{"compound": "GeNiTa", "space_group": "P-62m", "system": "neutral Ge monovacancy (next to 3 Ni and 6 Ta), supercell size: 27 atoms, reference: pure elements", "method": "DFT-LDA", "remark": "doubtful: it includes the strain energy of another functional's geometry", "energy of formation [eV]": 2.7}
{"compound": "Al4AsP3", "space_group": "Amm2", "system": "neutral P monovacancy (site 2 of 4), simulation box of 32 atoms", "method": "PBEsol+D3", "remark": "doubtful", "total magnetization of the cell [μ_B]": 0.333, "maximum site-projected spin moment [μ_B]": 0.088}